Simulation summary

formula; symmetry; system; method; remark; result
VNiGa; I4mm; (110) surface, 11.3 Å film; LDA; doubtful: it includes the strain energy of another functional's geometry; surface energy σ 2.33 J m⁻²
Zr2TiGeO8; #65; -; HSE06; -; calculated minimum direct band gap 3.343 eV
In4GaAs5; #119; (100) face, 8.5-Å-thick slab; r2SCAN+D3(BJ)-ATM; -; electron affinity 3.97 eV
Pb2CdS2Se; P1; (010) surface, 8.4 Å film; HISS; -; calculated band gap 2.02 eV
Hf6NO; P-31c; -; r2SCAN+rVV10; doubtful: it includes the strain energy of another functional's geometry; enthalpy of formation -1.29 eV/atom
Y2CI2; #166; 2D sheet, 1 ML; vdW-DF2; -; IP 5.38 eV
InAl2N3; #146; neutral Va_Al (site 2 of 2), 24-atom simulation cell; LDA; -; "total spin magnetic moment of the cell 3 Bohr magnetons; maximum spin magnetic moment on a single atom 0.784 Bohr magnetons"
ZrPdBi; #51; -; r2SCAN+D3(BJ); -; "a-axis lattice constant 4.267 angstrom; cell parameter along the b axis 3.240 angstrom; unit-cell parameter c 10.33 angstrom; calculated density 9.455 g/cm³; nearest-neighbor distance averaged over all atoms 2.759 angstrom; mean bond length at the Pd site for 9-fold coordination 2.805 angstrom"
Ba4HfSn2RuO12; R-3m; -; r2SCAN; -; "direction-averaged hole mass m_h (harmonic mean) 4.505 m_e; maximum spin magnetic moment on a single atom 1.480 Bohr magnetons; mixing energy relative to Ba4HfRu3O12 and Ba4HfSn3O12 in the R-3m structure -4.556 meV atom⁻¹"
Pb2SeTe; I41/amd; neutral Se-on-Pb antisite, 32-atom cell; r2SCAN; -; "mean outward relaxation of the nearest neighbours around the defect -0.015 angstrom; maximum atomic displacement in the host lattice 0.255 angstrom"
HfZrS2Se2; -; sheet; r2SCAN; -; electron affinity 5.11 eV
MgYPdAu; #216; (110) face, 11.9-Å-thick slab; r2SCAN+SOC; doubtful: it includes the strain energy of another functional's geometry; surface energy σ 1.06 J m⁻²